crystal, space group, case, functional, remark, defect formation enthalpy ΔH_f [eV]
Ba₉Ca₂Sr, "P4/mmm, tetragonal", "neutral Sr_Ba (site 2 of 4), 24-atom cell, from the pure elements", WC, doubtful: it includes the strain energy of another functional's geometry, 0.06
Ag₂Al₉Cu₂Ni₂, "P3m1, trigonal", "neutral V_Ni (site 2 of 2), 45-atom cell, from the pure elements", optPBE-vdW, doubtful: it includes the strain energy of another functional's geometry, 1.83
Al₃Co₄Ti, "I4/mmm, tetragonal", "neutral Al_Ti, 32-atom cell, from the pure elements", MACE-MPA-0 (machine-learned potential), -, 0.10
AlGa₃La₂Pd₄, "P4̄m2, tetragonal", "neutral V_Ga (4-fold site), 30-atom cell, from the pure elements", HSE, doubtful: it includes the strain energy of another functional's geometry, 1.85
TiIrSi, Pnma, "neutral Ti-on-Ir antisite, 24-atom cell, from the pure elements", r²SCAN, -, 1.57
GeSi₁₃, "C2, monoclinic", "neutral V_Si (site 5 of 7), 56-atom cell, Ge-rich", GGA-PBEsol, doubtful, 3.46
Ta₈W, "I4/mmm, tetragonal", "neutral V_Ta (14-fold site), 27-atom cell, W-rich", optB88-vdW, doubtful: it includes the strain energy of another functional's geometry, 3.55
C₄Hf₂NbTa, "R3̄m, rhombohedral", "neutral V_Hf, 32-atom cell, from the pure elements", MACE-MPA-0 (machine-learned potential), -, 6.25
Al₃InN₄, "P2₁, monoclinic", "neutral Al_In, 32-atom cell, from the pure elements", HSE, -, -3.06
YPt2Al3, P-3m1, "neutral Y-on-Pt antisite, 54-atom cell, from the pure elements", r²SCAN+D3(BJ), doubtful: it includes the strain energy of another functional's geometry, 3.23
CuInTe₂, "R3m, rhombohedral", "neutral Cu_In, 28-atom cell, from the pure elements", r²SCAN, -, 0.51
Cd₄SeTe₃, "Pm, monoclinic", "neutral Cd_Te (site 3 of 6), 32-atom cell, from the pure elements", GGA-PBEsol, -, 2.71
Au₂GaSr₅, "Fmmm, orthorhombic", "neutral V_Ga, 32-atom cell, from the pure elements", HSE, doubtful: it includes the strain energy of another functional's geometry, 1.25
NbFeCo4, F-43m, "neutral Nb-on-Fe antisite, 24-atom cell, from the pure elements", MACE-MPA-0 (machine-learned potential), -, -0.35
Hf₄SSe₉Zr, "P3m1, trigonal", "neutral Hᵢ, 45-atom cell, from the pure elements", PET-OMat-S+D3(BJ) (machine-learned potential), -, 0.91
Ba3Sc2TaO9, P-3m1, "neutral Ba vacancy (site 2 of 2), 30-atom cell, from the pure elements", HSE, doubtful: it includes the strain energy of another functional's geometry, 10.89
Mg2Sn3ZnO6, Pm, "neutral Mg vacancy (site 1 of 2), 24-atom cell, from the pure elements", rev-vdW-DF2, doubtful, 6.01
Fe3C, P6322, "neutral C interstitial, 24-atom cell, C-rich", N12, doubtful: it includes the strain energy of another functional's geometry, 1.05
BiPd₆Ta, "P4/mmm, tetragonal", "neutral Pd_Bi, 32-atom cell, from the pure elements", optB88-vdW, doubtful: it includes the strain energy of another functional's geometry, -1.24
C₂Ti₃Zr, "P3̄m1, trigonal", "neutral V_Ti, 36-atom cell, from the pure elements", GGA-PBEsol, -, 4.58
Sc2PbZrO6, R3, "neutral O vacancy (site 2 of 2), 30-atom cell, from the pure elements", vdW-DF, doubtful: it includes the strain energy of another functional's geometry, 5.89
Mg₂Pd₉W, "P4/mmm, tetragonal", "neutral Pd_W, 48-atom cell, from the pure elements", r²SCAN+SOC, doubtful: it includes the strain energy of another functional's geometry, 0.02
Ag₂Pt₃, "R3̄m, rhombohedral", "neutral V_Pt (next to 6 Ag and 6 Pt), 35-atom cell, Pt-rich", r²SCAN, -, 1.63
Ga₂OTi₆, "Fm3̄m, cubic", "neutral V_Ga, 36-atom cell, from the pure elements", r²SCAN, -, 4.40